DFT-r2SCAN run on Sr4TaNb3O14 [Amm2] finished: mean electron mass = 0.71 m_e
HISS+SOC run on Cd5S4Se [I-4] finished: mean electron mass = 0.17 m_e
DFT (LDA) run on ordered In0.5Ga0.5S0.75Se0.25 [#8] finished: mean electron mass = 0.15 m_e
DFT-PBEsol run on SrZnOTe [Cmc21] finished: mean electron mass = 0.19 m_e
MVS run on Ca2HFBrCl [#24] finished: mean electron mass = 0.68 m_e
r2SCAN+rVV10 run on Ca2HfPbO6 [#14] finished: mean electron mass = 0.57 m_e
EV93 run on ZrTeS4 [#10], two-dimensional (2D) nanosheet, 2 layers (remark: doubtful) finished: mean electron mass = 0.60 m_e
DFT-HSE06 run on LuTlPo2 [#166] finished: mean electron mass = 0.36 m_e
DFT-r2SCAN run on ordered Cd0.6Zn0.4Te [#8] finished: mean electron mass = 0.10 m_e
r2SCAN+D3(BJ)-ATM+SOC run on Zr2N2O [#139] (remark: doubtful) finished: mean electron mass = 0.37 m_e
DFT-PBEsol run on In3VO4 [#44] (remark: doubtful) finished: mean electron mass = 0.55 m_e
TASK run on AgCuAl2Se4 [Amm2] finished: mean electron mass = 0.21 m_e
HISS run on YBiO4 [#13] finished: mean electron mass = 0.44 m_e
DFT (LDA) run on PbAt2 [#166], two-dimensional (2D) nanosheet, 3 layers finished: mean electron mass = 0.17 m_e
DFT-HSE06 run on YHfCoAs2 [#186] (remark: doubtful) finished: mean electron mass = 0.31 m_e
DFT-r2SCAN run on Bi4O7 [#2] finished: mean electron mass = 1.27 m_e
rVV10 run on PbGeI4 [#12], two-dimensional (2D) nanosheet, 3 layers finished: mean electron mass = 0.24 m_e
GAM run on Pb4CdTe2Se3 [Cm] finished: mean electron mass = 0.15 m_e
optPBE-vdW run on Pb3TeSeBr2 [#2] finished: mean electron mass = 0.28 m_e
DFT-r2SCAN run on KMnCl3 [P21/m] (remark: not the ground state; doubtful) finished: mean electron mass = 3.05 m_e
DFT-PBEsol run on NaTlCl4 [#88] finished: mean electron mass = 0.45 m_e
rMS-RPBEl run on ordered Cs0.5Rb0.5Na2As0.25P0.75 [#42] finished: mean electron mass = 0.17 m_e
DFT-r2SCAN run on NaLiMnI2Br2 [#5] (remark: doubtful: two programs disagree under PBEsol) finished: mean electron mass = 4.10 m_e
rVV10 run on Li2TeI6 [#148], two-dimensional (2D) nanosheet, 2 layers (remark: doubtful) finished: mean electron mass = 1.06 m_e